Simulation summary

compound & space group & case & theory & remark & result & expt. \\
\hline
orthorhombic Sr-Pd-Ga compound SrPdGa3 & Cmcm & face: (0 1 0) & a learned potential, on slabs that it relaxed and DFT didn't & - & mean surface energy γ of the equilibrium morphology (slabs relaxed by ML force field, not by DFT) 1.12 J/m^2; surface area share of the dominant form in the equilibrium morphology (slabs relaxed by ML potential, not DFT) 23 %; flatness of the Wulff construction from slabs optimized with a machine-learned interatomic potential and not with DFT 1.008; elongation of the Wulff construction from slabs optimized with a machine learning interatomic potential but not with DFT 1; equilibrium morphology sphericity (slabs optimised by ML potential, not by DFT) 0.97; {010} contribution to the surface area of the equilibrium crystal shape (ECS), from slabs optimized with an ML potential rather than DFT 2 % & - \\
rhombohedral Ce-Ir compound CeIr3(01-15) surface & R-3m & - & r2SCAN & - & electron work function 3.92 eV & - \\
hexagonal Hf-Ti-Al compound HfTiAl & P6_3/mmc & - & r2SCAN & - & ΔE_f -0.34 eV per atom & - \\
triclinic CuZn4Sn3P16O48 & P1 & - & r2SCAN & - & modulus of elasticity in shear 20 GPa; elastic modulus 50 GPa & - \\
tetragonal zinc manganese oxide Zn3Mn9O16 & P-4m2 & - & r2SCAN+U & the magnetic order is undecided & net magnetization 0.18 Bohr magnetons per atom & - \\
triclinic lanthanum magnesium chromium oxide La2MgCrO6 & P-1 & - & r2SCAN & - & compression modulus 166 GPa & - \\
tetragonal Fe-Pt compound Fe4Pt(100) surface & I4/m & - & r2SCAN & on (100), next to Fe & N2 dissociation barrier relative to the adsorbed molecule at the r2SCAN level 1.31 eV; energy barrier for dissociating gaseous N2 on the surface (r²SCAN) 0.78 eV; N2 dissociation TS energy (r2SCAN) 0.779 eV & - \\
tetragonal cadmium gallium tin phosphide CdGa2SnP4 & I-42m & - & HSE06+D3 & - & net magnetization 0.00 Bohr magnetons per atom & - \\
Cr3Ge & Pm-3n & - & PBEsol & - & modulus of elasticity in shear 145 GPa; elastic modulus 365 GPa & - \\
hexagonal Th-Al compound ThAl3 & P6_3/mmc & - & r2SCAN & - & ΔE_f -0.43 eV per atom & formation enthalpy -26.7 kcal/mol (298 K) \\
monoclinic LaYO2(O2) & Cm & - & evGW0 from r2SCAN & - & minimum vertical QP gap in eigenvalue-only self-consistent GW with fixed W (evGW0) 6.76 eV & - \\
cubic Y-Ir-Cu compound Y4IrCu3 & Im-3m & - & r2SCAN & - & compression modulus 90 GPa & - \\